Al on the Zr sublattice at the 180° domain boundary on (100) in polar orthorhombic ZrO2 (Pca2_1, No. 29), no sign change of the tetragonal X2⁻ mode, polar layers in register, net charge -1, defect at fractional position (0, 0, 0) of the nonpolar parent, wall area 51 Å² per defect, wall migration by the shift-inside path (O stays in its cation tetrahedron) by LDA on r2SCAN+rVV10 geometries (remark: not checked against measurements; the fixed cell favours places midway through a step; depends on the cell's width; uncorrected for its images' field, which can attract the wall) => overall activation energy for the domain wall to cross the defect, easier direction 0.391 eV, Ea for domain-wall motion past the defect (overall, hard direction) 0.398 eV
Si in place of Hf paired with a vacancy of O at the 180° domain wall on (010) in polar orthorhombic (Pca21) HfO2, with the tetragonal pattern kept and the polar layers in register, charge 0, defect at (0, 0, 0) and (0.25, -0.25, 0.25) of the non-polar parent's cell, 3-fold O site, one defect per 53 Å² of wall, wall moving with oxygen staying in its cation tetrahedron by r2SCAN on r2SCAN+rVV10 geometries (remark: not checked against measurements; the defect partly reverses its neighbours; the wall slides freely from some places; only estimated from the clean wall's barrier) => overall activation energy for the domain wall to cross the defect, easier direction 1.208 eV, Ea for domain-wall motion past the defect (overall, hard direction) 1.468 eV